| formula | space group | system | theory | remark | result | measured |
|---|---|---|---|---|---|---|
| YIr2Si2 | I4/mmm | (100) surface, 6.0 Å film | r2SCAN | doubtful | density of states within about 0.2 eV of the Fermi level 0.506 states/eV per atom | - |
| orthorhombic NbTaAsP | Imm2 | - | LDA | - | density of states within about 0.2 eV of the Fermi level 0.142 states/eV per atom | - |
| (11-20)-oriented rhombohedral PtFe surface | R-3m | film 5.4 angstroms in thickness | PBEsol | - | density of states within about 0.2 eV of the Fermi level 0.963 states/eV per atom; spin polarisation near the Fermi level -61.73 %; largest spin moment on one atom 3.033 μB | - |
| monoclinic W2NbS6 | Cm | 2D sheet, 2L | LDA | - | density of states within about 0.2 eV of the Fermi level 0.366 states/eV per atom | - |
| rock-salt NbC | Fm-3m | (001) surface, 11.2 Å film | PBE | - | density of states within about 0.2 eV of the Fermi level 0.370 states/eV per atom | - |
| (001)-oriented monoclinic PtCoSi2 surface | P21 | film 14.1 angstroms in thickness | PBEsol | - | density of states within about 0.2 eV of the Fermi level 0.343 states/eV per atom | - |
| tetragonal FeTe | - | - | rev-vdW-DF2 | - | density of states within about 0.2 eV of the Fermi level 0.711 states/eV per atom; mean Fermi velocity 2.895 10⁵ m/s; spin polarisation near the Fermi level 14.44 %; largest spin moment on one atom 1.972 μB | ordered moment = 2 μB (for Fe, approximate value, slight excess Fe, neutron diffraction) |
| Ni3Sn2 | Pnma | (001) surface, 8.2 Å film | PW91 | - | density of states within about 0.2 eV of the Fermi level 0.764 states/eV per atom | - |